DFT results

amorphous Fe63B14Co13Ta10 was studied in r²SCAN (remark: a learned potential made the glass), where its density equals 9.089 g/cm³, its average coordination number Z equals 12.4, its bond length (mean) equals 2.539 Å and its formation energy equals 0.0327 eV per atom.
Within r2SCAN+rVV10, amorphous La2O3-doped HfO2 (22.7 mol% La2O3) (remark: a learned potential made the glass) is found to have a density of 8.139 g/cm³, an E-modulus of 114 GPa, an average cation coordination of 6.49, a bond length (mean) of 2.256 Å and a formation energy of -3.76 eV per atom.
Within r2SCAN+rVV10, a-In2O3-SnO2-ZnO-Al2O3 (29.8 mol% SnO2, 28.4 mol% ZnO and 8.5 mol% Al2O3, balance In2O3) (remark: a learned potential made the glass) is found to have a density of 6.272 g/cm³, an E-modulus of 113 GPa, an average cation coordination of 5.35, a bond length (mean) of 2.081 Å and a formation energy of -1.91 eV per atom.
Within r2SCAN+rVV10, amorphous Al80Si20 oxynitride with 44% N (remark: a learned potential made the glass) is found to have a density of 3.115 g/cm³, an E-modulus of 194 GPa, an average cation coordination of 4.31, a bond length (mean) of 1.828 Å and a formation energy of -2.28 eV per atom.
Within r2SCAN+rVV10, amorphous Al21Si10Te69 oxide (remark: a learned potential made the glass) is found to have a density of 4.828 g/cm³, an E-modulus of 56.4 GPa, an average cation coordination of 3.99, a bond length (mean) of 1.871 Å and a formation energy of -1.68 eV per atom.
Within r2SCAN+rVV10, a-In0.5Zn0.5O1.25 (remark: a learned potential made the glass) is found to have a density of 6.392 g/cm³, an E-modulus of 102 GPa, an average cation coordination of 4.83, a bond length (mean) of 2.084 Å and a formation energy of -1.68 eV per atom.
a-Al0.53Si0.47O1.14N0.4 was studied in r2SCAN+rVV10 (remark: a learned potential made the glass), where its density equals 2.940 g/cm³, its E-modulus equals 150 GPa, its average cation coordination equals 4.23, its bond length (mean) equals 1.758 Å and its formation energy equals -2.54 eV per atom.
Within r2SCAN+rVV10, a-Hf0.64Al0.36O0.73N0.73 (remark: a learned potential made the glass) is found to have a density of 8.014 g/cm³, an E-modulus of 171 GPa, an average cation coordination of 5.26, a bond length (mean) of 2.051 Å and a formation energy of -2.51 eV per atom.